Calculated properties

| Crystal | Case | Functional | Remark | Reverse barrier height, Eb,rev, from products at infinite separation on the surface [eV] |
|---|---|---|---|---|
| decomposition of surface-bound CH3CH2I to surface-bound C2H5 and I on Ru(0001) with 9.8 coadsorbed O atoms per nm² | A = 1.02 nm² | r2SCAN+rVV10//rev-vdW-DF2 | the same calculation in rev-vdW-DF2 missed its lab check on clean surfaces' barriers; the layer rearranges into a higher form than its reference, and a lower one may exist; a structure isn't fully relaxed | 1.41 |